Calculations on Re diffusion in fcc Rh (bulk) with PBEsol (remark: the same calculation in r2SCAN missed its lab check; not relaxed in its magnetic state) yield an activation energy of diffusion, Ea, with any defect formation energy included of 4.83 eV.